Within PET-OMAD-S (machine-learned potential), the (001) surface of SrAuP (P213) (9.8 Å film) is found to have a surface energy of 0.77 J/m2. The (001) surface of MgAgBi (P4/nmm) (13.7 Å film) was studied in PET-OMat-S (machine-learned potential), where its surface energy equals 0.20 J/m2. Within GGA-PBEsol, a (100)-oriented orthorhombic Ni3Ge surface (Pmmn) (8.1 Å slab) is found to have a surface energy of 1.84 J/m2. Within HSE06, a (010)-oriented monoclinic AuTe2Cl surface (Cm) (4.0 Å slab) (remark: doubtful: it includes the strain energy of another functional's geometry) is found to have a surface energy of 0.26 J/m2. a (101)-oriented tetragonal Mg4SnSb surface (P4/mmm) (7.8 Å slab) was studied in LDA (remark: doubtful: it includes the strain energy of another functional's geometry), where its surface energy equals 0.49 J/m2. The (10-10) surface of Ni2CuIn2 (P-3m1) (10.7 Å film) was studied in N12 (remark: doubtful: it includes the strain energy of another functional's geometry), where its surface energy equals 1.51 J/m2. a (100)-oriented tetragonal Ni2AuIn2 surface (P4/mbm) (13.7 Å slab) was studied in MACE-MPA-0 (machine-learned potential), where its surface energy equals 1.18 J/m2. Within HSE03, a (100)-oriented orthorhombic Hf2Ga2Al surface (Fdd2) (7.0 Å slab) (remark: doubtful: it includes the strain energy of another functional's geometry) is found to have a surface energy of 1.77 J/m2. a (001)-oriented monoclinic AuSn4Sb surface (C2/c) (8.8 Å slab) was studied in HISS (remark: doubtful: it includes the strain energy of another functional's geometry), where its surface energy equals 0.38 J/m2. Within PET-MAD-S 1.6 (machine-learned potential), a (110)-oriented monoclinic Li2Ta3N5 surface (C2/m) (7.7 Å slab) is found to have a surface energy of 1.46 J/m2. The (111) surface of Ca2Rh6B (Fm-3m) (18.7 Å film) was studied in GGA-PBEsol, where its surface energy equals 1.68 J/m2. Within GGA-PBEsol, a (100)-oriented tetragonal HfCuSi2 surface (P4/nmm) (5.5 Å slab) is found to have a surface energy of 2.22 J/m2. a (10-10)-oriented hexagonal FePt2 surface (P-62m) (12.7 Å slab) was studied in EAM (force field), where its surface energy equals 2.41 J/m2. a (311)-oriented CaF2-type PtAl2 surface (10.7 Å slab) was studied in GGA-PBEsol, where its surface energy equals 1.88 J/m2. Within PET-MAD-S 1.6 (machine-learned potential), the (100) surface of B5P2AsSb2 (C2) (15.3 Å film) is found to have a surface energy of 1.96 J/m2. The (100) surface of YAgS2 (P2/m) (6.5 Å film) was studied in N12 (remark: doubtful: it includes the strain energy of another functional's geometry), where its surface energy equals 0.27 J/m2. a (100)-oriented tetragonal TaCo4Ga3 surface (I4/mmm) (6.1 Å slab) was studied in HSE06 (remark: doubtful: it includes the strain energy of another functional's geometry), where its surface energy equals 1.69 J/m2. a (100)-oriented tetragonal LiSrBi surface (P4/nmm) (7.2 Å slab) was studied in r²SCAN, where its surface energy equals 0.70 J/m2. a (110)-oriented tetragonal Ta8Sn surface (I4/mmm) (6.9 Å slab) was studied in r²SCAN, where its surface energy equals 3.06 J/m2. Within HSE06, a (100)-oriented tetragonal Sr2TeH2 surface (I4/mmm) (8.2 Å slab) (remark: doubtful: it includes the strain energy of another functional's geometry) is found to have a surface energy of 0.78 J/m2. a (100)-oriented tetragonal Sc3GeN surface (P4/mbm) (9.1 Å slab) was studied in r2SCAN+SOC (remark: doubtful: it includes the strain energy of another functional's geometry), where its surface energy equals 1.42 J/m2. a (110)-oriented tetragonal Pd3CuIn2 surface (P4/mmm) (9.2 Å slab) was studied in rev-vdW-DF2 (remark: doubtful: it includes the strain energy of another functional's geometry), where its surface energy equals 1.04 J/m2. Within GGA-PBEsol, a (10-10)-oriented wurtzite BP surface (16.5 Å slab) is found to have a surface energy of 1.68 J/m2. Within PBEsol+D3, a (100)-oriented tetragonal K4AgCl5 surface (I4) (9.5 Å slab) (remark: doubtful: it includes the strain energy of another functional's geometry) is found to have a surface energy of 0.35 J/m2.